Calculated properties

## La6InSn2 (P-62m), (10-10) surface, 22.6 Å film
DFT-PBEsol results
density of states within about 0.2 eV of the Fermi energy: 1.454 states/eV per atom